formula & case & theory & remark & result \\
\hline
RP-phase Ca₂HfO₄ & (001) film at -2% biaxial strain, space group Pbca, the ideal Ruddlesden-Popper cell's axes a ≤ b, single domain at 0 K and fixed strain & DFT-PBEsol & not checked against measurements & isotropic average of the static dielectric tensor 18.9; static dielectric constant perpendicular to the film 15.6; static relative permittivity along the a axis 20.6; static permittivity εb 20.6; zero-frequency relative permittivity for E ∥ c 15.6 \\
polar orthorhombic (Pca21) Hf0.5Zr0.5O2 with La on 6.25% of the cation sites and compensating vacancies on 1.56% of the O sites & (111) film at +3% biaxial strain, one quasi-random Hf15Zr15La2O63 cell & r2SCAN+rVV10 & not checked against measurements & direction-averaged clamped-strain static permittivity 36.2; clamped out-of-plane dielectric constant of the film (static) 33.4; mean optical dielectric constant 4.83; long-axis (a) static dielectric constant, strain-clamped 23.6; static relative permittivity εr along the b axis at constant strain 31.3; static dielectric tensor component ε33 at fixed strain, with 3 along the polar axis c 53.8 \\
HfO₂:Er (6.25 cat%) in the monoclinic P21/c phase with compensating V_O on 1.56% of sites & coherent with the (001) plane of the polar phase at +2% biaxial strain, in its own most stable orientation, one SQS supercell (Hf₃₀Er₂O₆₃) & DFT (LDA) & not checked against measurements & direction-averaged clamped-strain static permittivity 17.0; static permittivity normal to the film at fixed strain, with its long axis in the film's plane and its twofold axis in the film's plane 19.3; mean optical dielectric constant 4.89; lowest principal static dielectric constant at constant strain 14.6; second-largest principal static permittivity at constant strain 17.2; highest principal static k value at fixed strain 19.3 \\
polar orthorhombic (Pca21) HfO₂ with Gd on 12.5% of the cation sites and compensating vacancies on 3.12% of the O sites & fully relaxed Hf₂₈Gd₄O₆₂ supercell, one special quasi-random structure & DFT (LDA) & - & direction-averaged clamped-strain static permittivity 22.7; long-axis (a) static dielectric constant, strain-clamped 19.9; static relative permittivity εr along the b axis at constant strain 23.2; static dielectric tensor component ε33 at fixed strain, with 3 along the polar axis c 24.9 \\
perovskite BaSnO3 & (001) film at -2% biaxial strain, space group I4/mcm, pseudocubic axes a ≤ b, single domain at 0 K and fixed strain & DFT (LDA) & not checked against measurements & isotropic average of the static dielectric tensor 17.7; static dielectric constant perpendicular to the film 20.8; static relative permittivity along the a axis 16.2; static permittivity εb 16.2; zero-frequency relative permittivity for E ∥ c 20.8 \\
polar orthorhombic (Pca21) ZrO₂ with Zn on 3.12% of the cation sites and compensating vacancies on 1.56% of the O sites & (111) film, εxx = εyy = +2%, single SQS cell (Zr₃₁ZnO₆₃) & DFT-PBEsol & not checked against measurements & direction-averaged clamped-strain static permittivity 29.6; clamped out-of-plane dielectric constant of the film (static) 28.7; mean optical dielectric constant 5.45; long-axis (a) static dielectric constant, strain-clamped 23.5; static relative permittivity εr along the b axis at constant strain 32.0; static dielectric tensor component ε33 at fixed strain, with 3 along the polar axis c 33.2 \\
tetragonal (P42/nmc) ZrO2 with Mg on 3.12% of the cation sites and compensating vacancies on 1.56% of the O sites & clamped to the polar phase's (111) plane at -2% biaxial strain, in its own lowest orientation, one quasi-random Zr31MgO63 cell & DFT-r2SCAN & the same calculation in r2SCAN+rVV10 missed its lab check & direction-averaged clamped-strain static permittivity 52.1; clamped out-of-plane static dielectric constant, with the fourfold axis tilted about 55° from the normal 73.8; lowest principal static dielectric constant at constant strain 18.8; second-largest principal static permittivity at constant strain 41.4; highest principal static k value at fixed strain 96.2 \\
tetragonal (P42/nmc) Hf₀.₅Zr₀.₅O₂:Sr with Sr at a cation-site fraction of 3.12% and compensating V_O at an O-site fraction of 1.56% & coherent with the (001) plane of the polar phase at 0% biaxial strain, in its own most stable orientation, one SQS supercell (Zr₁₆Hf₁₅SrO₆₃) & DFT-PBEsol & the same calculation in r2SCAN+rVV10 missed its lab check; the tetragonal cell is distorted, and is tetragonal only on average & direction-averaged clamped-strain static permittivity 34.5; static permittivity normal to the film at fixed strain, with its fourfold axis in the film's plane 43.2; lowest principal static dielectric constant at constant strain 21.9; second-largest principal static permittivity at constant strain 33.3; highest principal static k value at fixed strain 48.4 \\
polar orthorhombic (Pca21) Hf₀.₅Zr₀.₅O₂ with Pb on 9.38% of the cation sites and compensating vacancies on 4.69% of the O sites & fully relaxed Zr₁₅Hf₁₄Pb₃O₆₁ supercell, one special quasi-random structure & DFT-PBEsol & - & direction-averaged clamped-strain static permittivity 27.2; long-axis (a) static dielectric constant, strain-clamped 23.7; static relative permittivity εr along the b axis at constant strain 26.4; static dielectric tensor component ε33 at fixed strain, with 3 along the polar axis c 31.6 \\
monoclinic (P21/c) HfO2 with Al on 12.5% of the cation sites and F on 6.25% of the anion sites & stress-free, one quasi-random Hf28Al4O60F4 cell & DFT-HSE06 & - & direction-averaged clamped-strain static permittivity 16.9; lowest principal static dielectric constant at constant strain 14.4; second-largest principal static permittivity at constant strain 17.5; highest principal static k value at fixed strain 18.9 \\
lanthanum and niobium co-doped tetragonal-phase ZrO₂ (P42/nmc), at 6.25% and 6.25% of cation sites, respectively & coherent with the (001) plane of the polar phase at 0% biaxial strain, in its own most stable orientation, one SQS supercell (Zr₂₈La₂Nb₂O₆₄) & r2SCAN+rVV10 & this method missed its lab check & direction-averaged clamped-strain static permittivity 48.0; static permittivity normal to the film at fixed strain, with its fourfold axis in the film's plane 59.8; lowest principal static dielectric constant at constant strain 20.2; second-largest principal static permittivity at constant strain 59.3; highest principal static k value at fixed strain 64.3 \\
rutile-structured TiO₂ with 2 aluminum substituted for titanium and 1 missing oxygen atom per 16 formula units & SnO₂-clamped (110) epitaxial film, most stable arrangement identified, space group P1, ideal rutile axis convention with a ≤ b, fixed-strain monodomain values at 0 K & DFT (LDA) & the same calculation in r2SCAN+rVV10 missed its lab check; the rutile cell can't hold a distortion that may lower it; for one orientation of the dopants; the cell is polar, so this may be a frozen ferroelectric's response; undoped rutile TiO2 comes out much too soft & isotropic average of the static dielectric tensor 126; static dielectric constant perpendicular to the film 34.5; static relative permittivity along the a axis 49.5; static permittivity εb 49.9; zero-frequency relative permittivity for E ∥ c 278 \\
Y/Ta co-substituted Pca2₁ ZrO₂ (Y on 3.12% of cation sites, Ta on 3.12% of cation sites) & fully relaxed Zr₃₀YTaO₆₄ supercell, one special quasi-random structure & DFT-PBEsol & - & direction-averaged clamped-strain static permittivity 26.5; long-axis (a) static dielectric constant, strain-clamped 22.8; static relative permittivity εr along the b axis at constant strain 29.2; static dielectric tensor component ε33 at fixed strain, with 3 along the polar axis c 27.6 \\
tetragonal (P42/nmc) HfO2 with La on 12.5% of the cation sites and compensating vacancies on 3.12% of the O sites & stress-free, one quasi-random Hf28La4O62 cell & DFT-r2SCAN & the same calculation in r2SCAN+rVV10 missed its lab check; the tetragonal cell is distorted, and is tetragonal only on average; linear only in small fields; nearer to cubic than to tetragonal & direction-averaged clamped-strain static permittivity 31.2; lowest principal static dielectric constant at constant strain 26.3; second-largest principal static permittivity at constant strain 28.5; highest principal static k value at fixed strain 38.8 \\
polar orthorhombic (Pca21) ZrO₂ with Al on 6.25% of the cation sites and compensating vacancies on 1.56% of the O sites & (001) film, εxx = εyy = 0%, single SQS cell (Zr₃₀Al₂O₆₃) & DFT-PBEsol & not checked against measurements & direction-averaged clamped-strain static permittivity 31.0; clamped out-of-plane dielectric constant of the film (static) 40.6; mean optical dielectric constant 5.39; long-axis (a) static dielectric constant, strain-clamped 22.4; static relative permittivity εr along the b axis at constant strain 30.0; static dielectric tensor component ε33 at fixed strain, with 3 along the polar axis c 40.6 \\
polar orthorhombic (Pca21) HfO₂ & (101) film, εxx = εyy = +2% & DFT (LDA) & not checked against measurements & direction-averaged clamped-strain static permittivity 23.1; clamped out-of-plane dielectric constant of the film (static) 20.3; mean optical dielectric constant 5.15; long-axis (a) static dielectric constant, strain-clamped 19.9; static relative permittivity εr along the b axis at constant strain 26.7; static dielectric tensor component ε33 at fixed strain, with 3 along the polar axis c 22.6 \\
tetragonal (P42/nmc) Hf0.5Zr0.5O2 with Ba on 3.12% of the cation sites and compensating vacancies on 1.56% of the O sites & clamped to the polar phase's (111) plane at +1% biaxial strain, in its own lowest orientation, one quasi-random Zr16Hf15BaO63 cell & r2SCAN+rVV10 & this method missed its lab check; the tetragonal cell is distorted, and is tetragonal only on average & direction-averaged clamped-strain static permittivity 33.5; clamped out-of-plane static dielectric constant, with the fourfold axis tilted about 55° from the normal 32.8; lowest principal static dielectric constant at constant strain 27.3; second-largest principal static permittivity at constant strain 30.5; highest principal static k value at fixed strain 42.6 \\
polar o-phase (Pca21) HfO₂ containing uncompensated O vacancies at a site concentration of 3.12% & epitaxial (111) film, in-plane biaxial strain of -2%, Hf₃₂O₆₂ supercell & r2SCAN+rVV10 & not checked against measurements & direction-averaged clamped-strain static permittivity 20.2; clamped out-of-plane dielectric constant of the film (static) 21.4; mean optical dielectric constant 5.09; long-axis (a) static dielectric constant, strain-clamped 18.2; static relative permittivity εr along the b axis at constant strain 21.6; static dielectric tensor component ε33 at fixed strain, with 3 along the polar axis c 20.9 \\
polar o-phase (Pca21) HfO₂ containing uncompensated O vacancies at a site concentration of 1.56% & epitaxial (111) film, in-plane biaxial strain of +2%, Hf₃₂O₆₃ supercell & r2SCAN+rVV10 & not checked against measurements & direction-averaged clamped-strain static permittivity 23.2; clamped out-of-plane dielectric constant of the film (static) 21.6; mean optical dielectric constant 4.89; long-axis (a) static dielectric constant, strain-clamped 20.0; static relative permittivity εr along the b axis at constant strain 25.3; static dielectric tensor component ε33 at fixed strain, with 3 along the polar axis c 24.2 \\
perovskite CaTiO₃ supercell of 8 formula units with 1 Ti vacancy and 2 O vacancies & stress-free P1 cell, most stable ordering found, pseudocubic frame with a ≤ b ≤ c, single-domain state at 0 K, strain held fixed & r2SCAN+rVV10 with PBEsol's Born charges and ε∞ & this method missed its lab check; the cell is polar, so this may be a frozen ferroelectric's response; r2SCAN+rVV10 overestimates undoped CaTiO3's permittivity & isotropic average of the static dielectric tensor 77.8; static relative permittivity along the a axis 63.8; static permittivity εb 69.9; zero-frequency relative permittivity for E ∥ c 99.8 \\
monoclinic (P21/c) HfO2 with Si on 18.8% of the cation sites & stress-free, one quasi-random Hf26Si6O64 cell & DFT-HSE06 & the monoclinic phase is strongly distorted & direction-averaged clamped-strain static permittivity 18.6; lowest principal static dielectric constant at constant strain 15.8; second-largest principal static permittivity at constant strain 18.6; highest principal static k value at fixed strain 21.3 \\
ZrO₂:Gd (6.25 cat%) in the monoclinic P21/c phase with compensating V_O on 1.56% of sites & coherent with the (001) plane of the polar phase at 0% biaxial strain, in its own most stable orientation, one SQS supercell (Zr₃₀Gd₂O₆₃) & DFT-PBEsol & not checked against measurements & direction-averaged clamped-strain static permittivity 20.2; static εzz at fixed strain, z along the film normal, the long axis along z and the twofold axis normal to z 17.1; mean optical dielectric constant 5.23; lowest principal static dielectric constant at constant strain 16.9; second-largest principal static permittivity at constant strain 21.4; highest principal static k value at fixed strain 22.3 \\
tetragonal (P42/nmc) ZrO₂:Lu with Lu at a cation-site fraction of 12.5% and compensating V_O at an O-site fraction of 3.12% & fully relaxed Zr₂₈Lu₄O₆₂ supercell, one special quasi-random structure & DFT-HSE06 & the same calculation in r2SCAN+rVV10 missed its lab check & direction-averaged clamped-strain static permittivity 33.9; lowest principal static dielectric constant at constant strain 24.5; second-largest principal static permittivity at constant strain 38.1; highest principal static k value at fixed strain 39.0 \\
monoclinic (P21/c) Hf0.5Zr0.5O2 with Si on 3.12% of the cation sites and uncompensated vacancies on 1.56% of the O sites & stress-free, one quasi-random Zr16Hf15SiO63 cell & DFT-PBEsol & not checked against measurements & direction-averaged clamped-strain static permittivity 19.4; mean optical dielectric constant 5.42; lowest principal static dielectric constant at constant strain 15.9; second-largest principal static permittivity at constant strain 19.9; highest principal static k value at fixed strain 22.4 \\
tetragonal (P42/nmc) ZrO₂:Dy with Dy at a cation-site fraction of 12.5% and compensating V_O at an O-site fraction of 3.12% & fully relaxed Zr₂₈Dy₄O₆₂ supercell, one special quasi-random structure & r2SCAN+rVV10 & this method missed its lab check & direction-averaged clamped-strain static permittivity 35.3; lowest principal static dielectric constant at constant strain 27.9; second-largest principal static permittivity at constant strain 35.9; highest principal static k value at fixed strain 42.1 \\
RP-phase Sr₅Ti₄O₁₃ & (001) film at -2% biaxial strain, space group Ccce, the ideal Ruddlesden-Popper cell's axes a ≤ b, single domain at 0 K and fixed strain & DFT-PBEsol & the same calculation in r2SCAN+rVV10 missed its lab check & isotropic average of the static dielectric tensor 98.4; static dielectric constant perpendicular to the film 79.3; static relative permittivity along the a axis 108; static permittivity εb 108; zero-frequency relative permittivity for E ∥ c 79.3 \\
HfO₂:B (6.25 cat%) in the monoclinic P21/c phase with compensating V_O on 1.56% of sites & fully relaxed Hf₃₀B₂O₆₃ supercell, one special quasi-random structure & r2SCAN+rVV10 & - & direction-averaged clamped-strain static permittivity 16.2; lowest principal static dielectric constant at constant strain 14.1; second-largest principal static permittivity at constant strain 16.6; highest principal static k value at fixed strain 17.8 \\
tetragonal (P42/nmc) Hf₀.₅Zr₀.₅O₂:Lu with Lu at a cation-site fraction of 18.8% and compensating V_O at an O-site fraction of 4.69% & fully relaxed Hf₁₃Zr₁₃Lu₆O₆₁ supercell, one special quasi-random structure & DFT-HSE06 & the same calculation in r2SCAN+rVV10 missed its lab check; the tetragonal cell is distorted, and is tetragonal only on average; nearer to cubic than to tetragonal & direction-averaged clamped-strain static permittivity 28.7; lowest principal static dielectric constant at constant strain 24.4; second-largest principal static permittivity at constant strain 28.9; highest principal static k value at fixed strain 32.7 \\
monoclinic (P21/c) ZrO2 with Ge on 6.25% of the cation sites & clamped to the polar phase's (001) plane at +1% biaxial strain, in its own lowest orientation, one quasi-random Zr30Ge2O64 cell & DFT (LDA) & not checked against measurements & direction-averaged clamped-strain static permittivity 19.1; static permittivity normal to the film at fixed strain, with its long axis in the film's plane and its twofold axis in the film's plane 22.0; mean optical dielectric constant 5.24; lowest principal static dielectric constant at constant strain 16.1; second-largest principal static permittivity at constant strain 19.1; highest principal static k value at fixed strain 22.0 \\
polar orthorhombic (Pca21) HfO₂ with Y on 6.25% of the cation sites and compensating vacancies on 1.56% of the O sites & (001) film, εxx = εyy = +3%, single SQS cell (Hf₃₀Y₂O₆₃) & r2SCAN+rVV10 & not checked against measurements & direction-averaged clamped-strain static permittivity 25.3; clamped out-of-plane dielectric constant of the film (static) 26.5; mean optical dielectric constant 4.64; long-axis (a) static dielectric constant, strain-clamped 20.3; static relative permittivity εr along the b axis at constant strain 29.1; static dielectric tensor component ε33 at fixed strain, with 3 along the polar axis c 26.5 \\
monoclinic ZrO₂, space group P21/c, with Lu on 12.5% and Ta on 12.5% of cation sites & fully relaxed Zr₂₄Lu₄Ta₄O₆₄ supercell, one special quasi-random structure & DFT-r2SCAN & - & direction-averaged clamped-strain static permittivity 20.4; lowest principal static dielectric constant at constant strain 16.5; second-largest principal static permittivity at constant strain 21.4; highest principal static k value at fixed strain 23.3 \\
polar orthorhombic (Pca21) HfO₂ with Ba on 6.25% of the cation sites and compensating vacancies on 3.12% of the O sites & (001) film, εxx = εyy = 0%, single SQS cell (Hf₃₀Ba₂O₆₂) & DFT (LDA) & not checked against measurements & direction-averaged clamped-strain static permittivity 21.7; clamped out-of-plane dielectric constant of the film (static) 22.9; mean optical dielectric constant 5.11; long-axis (a) static dielectric constant, strain-clamped 20.0; static relative permittivity εr along the b axis at constant strain 22.2; static dielectric tensor component ε33 at fixed strain, with 3 along the polar axis c 22.9 \\